Calculated properties

At the HSE06 level, titanium on the rhodium site (TiRh) in AcRhH<sub>6</sub> in R-3m, no. 166 (1 out of 4) shows a substitution energy of 2.33 eV.

According to MACE-MPA-0 (machine-learned potential), Bi substituting for Si in Mg2GeSiN4 in Pmn21 (1 in 4) has a substitution energy of 5.54 eV.

According to mBEEF, Ni substituting for Mn in TiMo2Mn in F-43m (1 in 8) (remark: doubtful: it includes the strain energy of another functional's geometry) has a substitution energy of -0.70 eV.

According to PET-OMAD-S (machine-learned potential), silver on the palladium site (AgPd) (site 2 of 3) in IrPd<sub>5</sub> in P-6m2, no. 187 (1 out of 45) has a substitution energy of 0.04 eV.

According to r²SCAN+rVV10, gold on the ruthenium site (AuRu) in Hf<sub>2</sub>MoRu in P4/mmm, no. 123 (1 out of 8) has a substitution energy of 0.42 eV.

At the PET-MAD-S 1.6 (machine-learned potential) level, fluorine on the chlorine site (FCl) in a sheet of CdClI (1 out of 12) shows a substitution energy of -1.47 eV.

According to GGA-PBEsol, Mo substituting for W in WAl5 in C2/c (1 in 6) has a substitution energy of -0.51 eV.

According to PET-OMat-S (machine-learned potential), manganese on the silicon site (MnSi) in wurtzite-derived zinc silicon nitride (1 out of 8) has a substitution energy of 3.82 eV.

At the PET-MAD-S 1.6 (machine-learned potential) level, Zr substituting for Sc (site 2 of 2) in MgSc4In3 in Pmma (1 in 16) shows a substitution energy of 0.40 eV.

According to WC, Cd substituting for In (next to 3 As and 1 P) in In2Ga3PAs4 in Cm (1 in 6) (remark: doubtful: it includes the strain energy of another functional's geometry) has a substitution energy of 0.69 eV.

According to PET-OMAD-S (machine-learned potential), Cd substituting for Au (11-fold site) in Au2Zn3Sn2 in P63/mmc (1 in 12) has a substitution energy of 1.13 eV.

According to BEEF-vdW, gold on the palladium site (AuPd) (site 1 of 2) in MgPd<sub>2</sub>Cu in I4/mmm, no. 139 (1 out of 16) (remark: doubtful: it includes the strain energy of another functional's geometry) has a substitution energy of 0.34 eV.